Formula & Symmetry & Method & Result \\
\hline
CsAgTe$_2$ & C2/m & r2SCAN+rVV10 & d$_{NN}$(Te–Te) 2.81 angstrom; NN Ag–Te separation 2.85 angstrom; NN Cs–Te separation 3.84 angstrom \\
LuPdAs & P-62m & r2SCAN meta-GGA & NN Pd–As separation 2.59 angstrom; NN Lu–As separation 2.81 angstrom \\
Sr$_3$Zn$_4$Ge$_4$ & Immm & r2SCAN meta-GGA & d$_{NN}$(Ge–Ge) 2.52 angstrom; NN Zn–Ge separation 2.56 angstrom; NN Sr–Ge separation 3.19 angstrom; NN Sr–Zn separation 3.21 angstrom \\
Fr$_2$RbScCl$_6$ & Fm$\bar{3}$m & r2SCAN+rVV10 & NN Sc–Cl separation 2.48 angstrom; NN Rb–Cl separation 3.05 angstrom; NN Fr–Cl separation 3.92 angstrom \\
FrFe$_2$F$_6$ & I4$_1$/amd & r2SCAN+U & NN Fe–F separation 1.99 angstrom; NN Fr–F separation 3.25 angstrom \\
AcRhBr & R$\bar{3}$m & r2SCAN+rVV10 & d$_{NN}$(Rh–Rh) 2.55 angstrom; NN Rh–Ac separation 3.19 angstrom; NN Ac–Br separation 3.21 angstrom \\
Cs$_2$ThCl$_6$ & P$\bar{3}$m1 & r2SCAN+rVV10 & NN Th–Cl separation 2.68 angstrom; NN Cs–Cl separation 3.62 angstrom \\
Ba8RhAg2Au & P2/m & r2SCAN meta-GGA & NN Ba–Rh separation 3.06 angstrom; NN Ba–Au separation 3.27 angstrom; NN Ba–Ag separation 3.34 angstrom \\
Pu$_2$Ru$_2$CP$_2$ & C2/m & r2SCAN meta-GGA & NN Ru–C separation 1.89 angstrom; NN Ru–P separation 2.32 angstrom; NN Pu–C separation 2.68 angstrom \\
LaScPd$_2$Zn$_2$ & P$\bar{3}$m1 & r2SCAN meta-GGA & NN Pd–Zn separation 2.56 angstrom; NN Sc–Zn separation 2.91 angstrom; NN La–Pd separation 3.31 angstrom \\
Rh$_3$B$_2$ & Fdd2 & r2SCAN meta-GGA & NN Rh–B separation 2.08 angstrom \\
Ac$_4$CoBr$_5$ & Immm & r2SCAN+rVV10 & NN Co–Ac separation 2.89 angstrom; NN Ac–Br separation 3.18 angstrom \\
Ce4ReBr5 & C2/m & r2SCAN+U & NN Ce–Re separation 2.60 angstrom; NN Ce–Br separation 3.03 angstrom \\
Sr2PdPt3Zn4 & P-4m2 & r2SCAN meta-GGA & NN Pt–Zn separation 2.52 angstrom; NN Pd–Zn separation 2.54 angstrom; NN Sr–Zn separation 3.29 angstrom \\
Hf$_4$SnC$_2$Sb & P$\bar{6}$m2 & r2SCAN meta-GGA & NN Hf–C separation 2.29 angstrom; NN Hf–Sb separation 2.98 angstrom; NN Hf–Sn separation 3.06 angstrom \\
C$_{10}$H$_{14}$O$_4$ & C2 & r2SCAN+rVV10 & NN C–H separation 1.09 angstrom; NN C–O separation 1.40 angstrom \\
CsNaHgS$_2$ & Cmme & r2SCAN+rVV10 & NN Hg–S separation 2.33 angstrom; NN Na–S separation 2.77 angstrom; NN Cs–S separation 3.69 angstrom \\
MoRhCu & Imm2 & r2SCAN meta-GGA & NN Mo–Rh separation 2.62 angstrom; NN Mo–Cu separation 2.64 angstrom \\
Ca3GeTe4 & Pmn21 & r2SCAN+rVV10 & NN Ge–Te separation 2.79 angstrom; NN Ca–Te separation 3.14 angstrom \\
Rb$_3$Tm(BO$_3$)$_2$ & P$\bar{3}$m1 & r2SCAN meta-GGA & NN B–O separation 1.39 angstrom; NN Tm–O separation 2.24 angstrom; NN Rb–O separation 2.83 angstrom \\
CsCrF$_3$ & I4/mcm & r2SCAN+U & NN Cr–F separation 1.96 angstrom; NN Cs–F separation 3.07 angstrom \\
C$_6$H$_{10}$BF$_4$N$_3$O$_2$ & P2$_1$ & r2SCAN+rVV10 & NN H–N separation 1.02 angstrom; NN C–H separation 1.07 angstrom; NN C–O separation 1.26 angstrom; d$_{NN}$(C–C) 1.36 angstrom; NN B–F separation 1.39 angstrom \\
Sr$_6$PtAu$_3$ & P2$_1$/c & r2SCAN meta-GGA & NN Sr–Pt separation 2.94 angstrom; NN Sr–Au separation 3.06 angstrom \\
Y$_6$PtSn$_2$ & P$\bar{6}$2m & r2SCAN meta-GGA & NN Y–Pt separation 2.91 angstrom; NN Y–Sn separation 3.23 angstrom \\